{"compound": "aqueous species Zr(C₂H₄NO₂)(C₂H₅NO₂)(OH)(H₂O)₃²⁺", "system": "pentagonal bipyramidal, singlet, ligand bound by 1 amine N and 2 carboxyl O, protonated at amine N; ligand, in any protonation state: glycinate", "method": "ωB97M-V/SMD//B3LYP-D4 with no outer waters", "smallest Wiberg bond index for carboxy O atoms bound to Zr": 0.43, "largest zirconium–carboxyl oxygen Wiberg bond order": 0.56, "Wiberg bond index (WBI) for Zr–N(amine)": 0.41, "Zr–OH Wiberg bond index": 1.08, "lowest Zr–OH2 Wiberg bond index": 0.33, "max Wiberg BO for Zr–aqua bonds": 0.39}